With DFT-PBEsol, we obtain for cubic magnesium zirconium nitride (MgZr₃N) (Pm3̄m, no. 221) a lowest optical phonon at the zone centre (negative if imaginary) of 175.2 cm⁻¹, an electron-phonon coupling constant λ of 0.304 and an electrons' mean free path at 300 K of 6.053 nm. Calculations on HfNb2N (P4/nmm) (+3% biaxial strain in the (001) plane) with PET-MAD-S 1.6 (machine-learned potential) yield an energy relative to the unstrained cell of 18.05 meV/atom and a mean in-plane stress, positive in tension of 6.077 GPa.